DFT results

[r2SCAN meta-GGA] SrPd4P2 (space group P42/mnm, no. 136): interband imaginary permittivity ε″ at 0.5 eV = 62, interband imaginary permittivity ε″ at 0.75 eV = 62, interband imaginary permittivity ε″ at 1 eV = 33, interband imaginary permittivity ε″ at 1.25 eV = 28, interband imaginary permittivity ε″ at 1.5 eV = 19, interband imaginary permittivity ε″ at 2 eV = 11
[r2SCAN meta-GGA] Sc3P2Se (space group I4/mmm, no. 139): interband imaginary permittivity ε″ at 0.5 eV = 3.5, interband imaginary permittivity ε″ at 0.75 eV = 1.5, interband imaginary permittivity ε″ at 1 eV = 0.91, interband imaginary permittivity ε″ at 1.25 eV = 3.1, interband imaginary permittivity ε″ at 1.5 eV = 5.5, interband imaginary permittivity ε″ at 2 eV = 7.7
[r2SCAN meta-GGA] Ti2RhPt (space group P4/mmm, no. 123): interband imaginary permittivity ε″ at 3 eV = 19, interband imaginary permittivity ε″ at 5 eV = 11
[r2SCAN+rVV10] Cu2ScTe3 (space group P21/m, no. 11): interband imaginary permittivity ε″ at 0.5 eV = 21, interband imaginary permittivity ε″ at 0.75 eV = 11, interband imaginary permittivity ε″ at 1 eV = 4.9, interband imaginary permittivity ε″ at 1.25 eV = 3.3, interband imaginary permittivity ε″ at 1.5 eV = 2.7, interband imaginary permittivity ε″ at 2 eV = 3.3